| Compound | Symmetry | System | Method | Remark | Result | experiment |
|---|---|---|---|---|---|---|
| Pb3Y | Pm-3m, no. 221 | - | WC | - | density of states within about 0.2 eV of the Fermi level 0.588 states/eV per atom | - |
| β-NiZn | Pm-3m, no. 221 | ε_[001] = -2.4%, uniaxial | r²SCAN | - | density of states within about 0.2 eV of the Fermi level 0.513 states/eV per atom; mean Fermi velocity 5.187 10⁵ m/s; uniaxial stress, positive in tension 0.264 GPa | - |
| W2NbSi6 | C2/m | - | GGA-PBE | - | density of states within about 0.2 eV of the Fermi level 0.260 states/eV per atom | - |
| NbSSe3W | P3m1, no. 156 | - | GGA-PBE | - | density of states within about 0.2 eV of the Fermi level 0.488 states/eV per atom | - |
| WSnTe4 | P-6m2 | - | DFT-LDA | - | density of states within about 0.2 eV of the Fermi level 0.369 states/eV per atom | - |
| AsNbPTa | Imm2, no. 44 | - | GGA-PBE | doubtful: the k-mesh, or the interpolation on it, may be too coarse | density of states within about 0.2 eV of the Fermi level 0.160 states/eV per atom; mean Fermi velocity 3.280 10⁵ m/s | - |
| BrMgN3Zr2 | P4/mmm, no. 123 | - | BLYP | - | density of states within about 0.2 eV of the Fermi level 0.199 states/eV per atom | - |
| Ag2Cu3NiSn2 | R3m, no. 160 | at 1.5 gigapascals | GGA-PBE | - | density of states within about 0.2 eV of the Fermi level 0.340 states/eV per atom | - |
| InNi2Sb | P2_1, no. 4 | - | GGA-PBEsol | - | density of states within about 0.2 eV of the Fermi level 0.495 states/eV per atom | - |
| ordered PtGe0.25Si0.75 | R3, no. 146 | with the lattice vectors of Co4GeSi3 | r²SCAN | - | density of states within about 0.2 eV of the Fermi level 0.209 states/eV per atom | - |
| palladium (Pd) | - | at 5 gigapascals | GGA-PBEsol | - | density of states within about 0.2 eV of the Fermi level 2.192 states/eV per atom; mean Fermi velocity 2.887 10⁵ m/s; Drude plasma energy (mean over directions) 7.291 eV; resistivity times mean free path, ρλ (mean over directions) 4.153 10⁻¹⁶ Ω m² | Pd (Fm-3m) at ambient pressure: plasma energy = 5.5 eV |
| Ag6SiZn | Pmm2, no. 25 | +1.5% isotropic strain within the (001) plane | GGA-PBE | - | density of states within about 0.2 eV of the Fermi level 0.253 states/eV per atom; energy relative to the unstrained cell 3.249 meV/atom; mean in-plane stress, positive in tension 1.970 GPa | - |
| Ge4As2BrI | Cm | - | RPBE | doubtful | density of states within about 0.2 eV of the Fermi level 0.044 states/eV per atom | - |
| SnC3 | Imm2 | - | vdW-DF | - | density of states within about 0.2 eV of the Fermi level 0.246 states/eV per atom | - |
| N3NbTi2 | P-3m1, no. 164 | - | rSCAN | - | density of states within about 0.2 eV of the Fermi level 0.448 states/eV per atom | - |
| CrTaS4 | P-6m2 | - | GGA-PBE | doubtful: a missing or small moment may come from starting with too little spin, or none | density of states within about 0.2 eV of the Fermi level 0.426 states/eV per atom | - |
| nickel disilicide (NiSi2) | Fm-3m, no. 225 | under biaxial strain of +2.4% in the (001) plane, other dimensions fixed | r²SCAN | - | density of states within about 0.2 eV of the Fermi level 0.295 states/eV per atom; mean Fermi velocity 7.548 10⁵ m/s | - |
| MoS2Se2Sn | P3m1, no. 156 | +0.8% isotropic strain within the (0001) plane | DFT-LDA | - | density of states within about 0.2 eV of the Fermi level 0.264 states/eV per atom; energy relative to the unstrained cell 1.025 meV/atom; mean in-plane stress, positive in tension 1.220 GPa | - |
| L21 AlNbRu2 | - | - | BLYP | - | density of states within about 0.2 eV of the Fermi level 0.068 states/eV per atom | - |
| CuAl3 | P4/mmm | - | RPBE+SOC | - | density of states within about 0.2 eV of the Fermi level 0.301 states/eV per atom; mean Fermi velocity 10.99 10⁵ m/s | - |
| Nb2CAs MAX phase | P63/mmc | -1.2% biaxial strain in the (0001) plane | GGA-PBEsol | - | density of states within about 0.2 eV of the Fermi level 0.377 states/eV per atom; energy relative to the unstrained cell 3.902 meV/atom; mean in-plane stress, positive in tension -3.331 GPa | - |
| Ge4NbTi | F222, no. 22 | -3% isotropic strain within the (001) plane | GGA-PBE | - | density of states within about 0.2 eV of the Fermi level 0.334 states/eV per atom; energy relative to the unstrained cell 26.40 meV/atom; mean in-plane stress, positive in tension -8.930 GPa | - |
| copper (Cu) | - | - | PBE+SOC | - | density of states within about 0.2 eV of the Fermi level 0.312 states/eV per atom; mean Fermi velocity 10.75 10⁵ m/s | - |
| N2VZr | R-3m, no. 166 | - | rSCAN | - | density of states within about 0.2 eV of the Fermi level 0.485 states/eV per atom; mean Fermi velocity 4.306 10⁵ m/s | - |
| titanium nitride (TiN) | - | with the lattice vectors of ZrN | DFT-LDA | - | density of states within about 0.2 eV of the Fermi level 0.568 states/eV per atom; mean Fermi velocity 5.589 10⁵ m/s | - |
| zirconium disilicide (ZrSi2) | Fm-3m, no. 225 | - | GGA-PBEsol | - | density of states within about 0.2 eV of the Fermi level 0.938 states/eV per atom; mean Fermi velocity 4.642 10⁵ m/s | - |
| Ba2Ge2Se3Te3 | Cm, no. 8 | - | GGA-PBE | - | density of states within about 0.2 eV of the Fermi level 0.422 states/eV per atom | - |
| HfSi4W | Amm2, no. 38 | with the lattice vectors of TiWSi4 | PBE+rVV10L | - | density of states within about 0.2 eV of the Fermi level 0.423 states/eV per atom | - |
| Se4SnV | - | 2D form | r²SCAN | - | density of states within about 0.2 eV of the Fermi level 0.363 states/eV per atom; spin polarisation near the Fermi level 59.00 %; largest spin moment on one atom 1.313 μB | - |
| CuRuRhNiAl4 | Pmm2 | +2.25% shear strain between [100] and [010] | SCAN | - | density of states within about 0.2 eV of the Fermi level 0.423 states/eV per atom | - |
| CCrNZr | R3m, no. 160 | -1% isotropic strain within the (0001) plane | GGA-PBE | not the ground state | density of states within about 0.2 eV of the Fermi level 0.565 states/eV per atom; mean Fermi velocity 3.060 10⁵ m/s; spin polarisation near the Fermi level 51.93 %; largest spin moment on one atom 2.076 μB | - |
| S6Sn2V | P-3m1, no. 164 | uniaxially strained by +3% along [0001], zero transverse strain | DFT-LDA | - | density of states within about 0.2 eV of the Fermi level 0.299 states/eV per atom; spin polarisation near the Fermi level 89.87 %; largest spin moment on one atom 1.060 μB | - |